tetragonal Y₅Sc₄ (I4/mmm, no. 139)
functional: DFT-r2SCAN
Y-4d N(EF) per eV per Y atom: 1.11
Sc-3d N(EF) per eV per Sc atom: 0.90

hexagonal Ru₆CuP₄ (P-6m2, no. 187)
functional: DFT-r2SCAN
Ru-4d N(EF) per eV per Ru atom: 0.55
Cu-3d N(EF) per eV per Cu atom: 0.10
P-3p N(EF) per eV per P atom: 0.077

monoclinic Ag₂TaF₈ (C2/m, no. 12)
functional: r2SCAN+rVV10
Ag-4d N(EF) per eV per Ag atom: 0.41
Ta-5d N(EF) per eV per Ta atom: 0.004
F-2p N(EF) per eV per F atom: 0.044

tetragonal Hf₂PdCu₃Al₂ (P-4m2, no. 115)
functional: DFT-r2SCAN
Hf-5d N(EF) per eV per Hf atom: 0.42
Pd-4d N(EF) per eV per Pd atom: 0.13
Cu-3d N(EF) per eV per Cu atom: 0.060
Al-3p N(EF) per eV per Al atom: 0.18